Simulation summary

With PBE, we obtain for NbRuCoAl (space group P4mm) an elastic stiffness coefficient c13 of 146.1 GPa, an elastic stiffness coefficient c33 of 332.7 GPa, an elastic stiffness coefficient c44 of 74.08 GPa, a Poisson's ratio ν_H in the Hill approximation of 0.331, a longitudinal acoustic velocity (polycrystalline average) of 6.052 km s⁻¹ and a transverse sound velocity v_t of the polycrystalline aggregate of 3.043 km s⁻¹. With PBE, we obtain for ordered AlAs0.5Sb0.5 (space group P-4m2) an elastic stiffness coefficient c13 of 41.82 GPa, an elastic stiffness coefficient c33 of 86.30 GPa, an elastic stiffness coefficient c44 of 41.57 GPa, a Poisson's ratio ν_H in the Hill approximation of 0.257, an empirically predicted hardness H_V of 5.009 GPa and a longitudinal acoustic velocity (polycrystalline average) of 5.108 km s⁻¹. Calculations on ordered AlAs0.5P0.5 (space group R3m) with PBE+D3 yield an elastic stiffness coefficient c13 of 38.26 GPa, an elastic stiffness coefficient c33 of 151.9 GPa and an elastic stiffness coefficient c44 of 38.17 GPa. Calculations on Lu2ScInN4 (space group I-4m2) with PBEsol yield an elastic stiffness coefficient c13 of 110.7 GPa, an elastic stiffness coefficient c33 of 344.8 GPa, an elastic stiffness coefficient c44 of 134.4 GPa, a Poisson's ratio ν_H in the Hill approximation of 0.219, a longitudinal acoustic velocity (polycrystalline average) of 6.208 km s⁻¹ and a transverse sound velocity v_t of the polycrystalline aggregate of 3.723 km s⁻¹. With PBEsol, we obtain for Na4HgAs2 (space group R-3m) an elastic stiffness coefficient c13 of 9.29 GPa, an elastic stiffness coefficient c33 of 56.13 GPa, an elastic stiffness coefficient c44 of 5.21 GPa, a Poisson's ratio ν_H in the Hill approximation of 0.291, a longitudinal acoustic velocity (polycrystalline average) of 3.103 km s⁻¹ and a transverse sound velocity v_t of the polycrystalline aggregate of 1.686 km s⁻¹. Calculations on ordered AlP0.6As0.4 (space group I-4m2) with PBEsol yield an elastic stiffness coefficient c13 of 61.35 GPa, an elastic stiffness coefficient c33 of 118.6 GPa, an elastic stiffness coefficient c44 of 55.82 GPa, a Poisson's ratio ν_H in the Hill approximation of 0.274, an empirically predicted hardness H_V of 6.515 GPa and a longitudinal acoustic velocity (polycrystalline average) of 6.869 km s⁻¹. Calculations on ordered Hf0.5Ti0.5N (space group P4/mmm) with PBE yield an elastic stiffness coefficient c13 of 114.9 GPa, an elastic stiffness coefficient c33 of 589.6 GPa, an elastic stiffness coefficient c44 of 137.8 GPa, a Poisson's ratio ν_H in the Hill approximation of 0.235, a longitudinal acoustic velocity (polycrystalline average) of 7.130 km s⁻¹ and a transverse sound velocity v_t of the polycrystalline aggregate of 4.195 km s⁻¹. With PBEsol, we obtain for GaBN2 (space group P3m1) an elastic stiffness coefficient c13 of 108.2 GPa, an elastic stiffness coefficient c33 of 688.3 GPa, an elastic stiffness coefficient c44 of 126.4 GPa, a Poisson's ratio ν_H in the Hill approximation of 0.264, an empirically predicted hardness H_V of 20.81 GPa and a longitudinal acoustic velocity (polycrystalline average) of 9.025 km s⁻¹. Calculations on Al3PAs2 (space group I-4m2) (on the lattice of Ga3PAs2) with PBE yield an elastic stiffness coefficient c13 of 51.23 GPa, an elastic stiffness coefficient c33 of 108.5 GPa, an elastic stiffness coefficient c44 of 53.75 GPa, a Poisson's ratio ν_H in the Hill approximation of 0.251, a longitudinal acoustic velocity (polycrystalline average) of 6.306 km s⁻¹ and a transverse sound velocity v_t of the polycrystalline aggregate of 3.634 km s⁻¹. Calculations on FeIr2Ni4Ge (space group P4/mmm) with PBE yield an elastic stiffness coefficient c13 of 160.6 GPa, an elastic stiffness coefficient c33 of 312.1 GPa, an elastic stiffness coefficient c44 of 127.4 GPa and a maximum site-projected spin moment of 2.876 Bohr magnetons. Calculations on HfZrN2F2 (space group P-4m2) with PBEsol yield an elastic stiffness coefficient c13 of 105.0 GPa, an elastic stiffness coefficient c33 of 458.6 GPa and an elastic stiffness coefficient c44 of 45.07 GPa. Calculations on Zn2SeTe (space group P3m1) with LDA yield an elastic stiffness coefficient c13 of 35.06 GPa, an elastic stiffness coefficient c33 of 121.1 GPa, an elastic stiffness coefficient c44 of 22.58 GPa, a Poisson's ratio ν_H in the Hill approximation of 0.305, a longitudinal acoustic velocity (polycrystalline average) of 4.147 km s⁻¹ and a transverse sound velocity v_t of the polycrystalline aggregate of 2.197 km s⁻¹.